[DFT-HSE06] wurtzite AlN, Al-site Na (Na_Al), charge 0, spin 1, about Cs symmetry, nucleus: Al with 4 N at 1.87 to 1.88 Å, 1.88 Å from the atom with the most spin, mean of 2 alike: quadrupole coupling eQVzz/h of ²⁷Al = 3.90 MHz, field-gradient asymmetry η = 0.74, net spin on the atom (in its Voronoi cell) = -0.003 electrons, net s spin on the atom (in its PAW sphere) = -0.003 electrons, net p spin on the atom (in its PAW sphere) = -0.006 electrons, net d spin on the atom (in its PAW sphere) = 0.004 electrons
[PBEsol on HSE06 geometries] θ-Al₂O₃, Al-site Hf adjacent to interstitial H (Hf_Al–Hᵢ), charge +1, spin 1/2, on the Al site with 6 O at a mean 1.93 Å, about Cs symmetry, nucleus: Al with 6 O at 1.88 to 2.00 Å, 4.75 Å from the atom with the most spin (remark: this charge is never the stable one): quadrupole coupling eQVzz/h of ²⁷Al = 3.47 MHz, net spin on the atom (in its Voronoi cell) = 0.006 electrons